Computed values

Ba4Pt2ZnCuSb4 (Imm2), -3% uniaxial strain along [001] / r2SCAN meta-GGA / lowest optical phonon at the zone centre (negative if imaginary) 46.68 cm⁻¹
CdS (cadmium sulfide) (I4/m) / r2SCAN meta-GGA / lowest optical phonon at the zone centre (negative if imaginary) 33.32 cm⁻¹